{"formula": "Al2SiTe", "sg": "I-42d", "xc": "r2SCAN+rVV10", "theoretical density [g/cm3]": 3.32, "decomposition energy ΔEd (compound minus competing phases) [meV per atom]": 42, "atomisation energy per atom [eV atom⁻¹]": 3.88}
{"formula": "SrSn3O4", "sg": "P-62c, no. 190", "xc": "r2SCAN", "theoretical density [g/cm3]": 5.80, "decomposition energy ΔEd (compound minus competing phases) [meV per atom]": 72, "atomisation energy per atom [eV atom⁻¹]": 4.70}
{"formula": "Ca5Ta4O15", "sg": "P-3c1, no. 165", "xc": "r2SCAN", "theoretical density [g/cm3]": 6.49, "decomposition energy ΔEd (compound minus competing phases) [meV per atom]": 3, "atomisation energy per atom [eV atom⁻¹]": 6.87}
{"formula": "D019 Fe3Sn", "sg": "P63/mmc, no. 194", "xc": "r2SCAN", "theoretical density [g/cm3]": 8.39, "decomposition energy ΔEd (compound minus competing phases) [meV per atom]": 64, "atomisation energy per atom [eV atom⁻¹]": 4.25, "DOS at the Fermi level [per eV per atom]": 0.56}
{"formula": "SrMg5Au2", "sg": "Immm", "xc": "r2SCAN", "theoretical density [g/cm3]": 5.29, "decomposition energy ΔEd (compound minus competing phases) [meV per atom]": 13, "DOS at the Fermi level [per eV per atom]": 0.48}
{"formula": "ScFe4Al8", "sg": "I4/mmm, no. 139", "xc": "r2SCAN", "theoretical density [g/cm3]": 4.36, "decomposition energy ΔEd (compound minus competing phases) [meV per atom]": -32, "atomisation energy per atom [eV atom⁻¹]": 4.33, "DOS at the Fermi level [per eV per atom]": 0.45}
{"formula": "CaNiO2", "sg": "R-3m", "xc": "r2SCAN+U", "theoretical density [g/cm3]": 4.88, "decomposition energy ΔEd (compound minus competing phases) [meV per atom]": 57}
{"formula": "Mg3ZnSe4", "sg": "P-43m, no. 215", "xc": "r2SCAN", "theoretical density [g/cm3]": 3.72, "decomposition energy ΔEd (compound minus competing phases) [meV per atom]": 15, "atomisation energy per atom [eV atom⁻¹]": 3.39}